Computed values

When the Bi monomer at an A step (square microfacet) on Co(0001) is calculated with RPBE, the distance to the nearest Co atom at the step's foot is 2.73 Å, the Bader charge at the step's foot is 0.09 e and the absolute Hirshfeld spin moment at the foot of the step is 0.13 μ_B.